r2SCAN gives diffusion of interstitial boron in nickel silicide (Ni3Si) (No. 221) (B in 4-fold Ni coordination at the rate-determining saddle point for three-dimensional diffusion) a vibrational quantum of B for the lower of two modes orthogonal to the reaction coordinate (rigid host) of 71 meV and a vibrational quantum of B for the higher of two modes orthogonal to the reaction coordinate (rigid host) of 120 meV.

r2SCAN gives a boron interstitial (B_i) in intermetallic Ni3Al (No. 221) (energetically preferred site, B with 6 neighboring Ni) (remark: run without spin, though r2SCAN would give the crystal moments) a B LVM energy (lowest of 3 modes, fixed host) of 87 meV, a B vibrational energy ħω (middle of three modes, frozen host lattice) of 87 meV and a highest vibrational mode energy ħω of B (host atoms fixed) of 87 meV.

r2SCAN predicts that diffusion of interstitial boron in Ir (No. 225) (B in 4-fold Ir coordination at the rate-determining saddle point for three-dimensional diffusion) has a vibrational quantum of B for the lower of two modes orthogonal to the reaction coordinate (rigid host) of 103 meV and a vibrational quantum of B for the higher of two modes orthogonal to the reaction coordinate (rigid host) of 104 meV.

r2SCAN gives B trapped at a vacancy of C in titanium aluminum carbide (Ti2AlC) (No. 194) (B coordinated by 6 Ti) a B LVM energy (lowest of 3 modes, fixed host) of 71 meV, a B vibrational energy ħω (middle of three modes, frozen host lattice) of 83 meV and a highest vibrational mode energy ħω of B (host atoms fixed) of 83 meV.

r2SCAN gives B trapped at a vacancy of Si in rhodium silicide (RhSi) (No. 62) (B coordinated by 6 Rh and 2 Si) a B LVM energy (lowest of 3 modes, fixed host) of 28 meV, a B vibrational energy ħω (middle of three modes, frozen host lattice) of 37 meV and a highest vibrational mode energy ħω of B (host atoms fixed) of 45 meV.

r2SCAN gives diffusion of interstitial boron in Cu (No. 225) (B in 6-fold Cu coordination at the rate-determining saddle point for three-dimensional diffusion) a vibrational quantum of B for the lower of two modes orthogonal to the reaction coordinate (rigid host) of 52 meV and a vibrational quantum of B for the higher of two modes orthogonal to the reaction coordinate (rigid host) of 109 meV.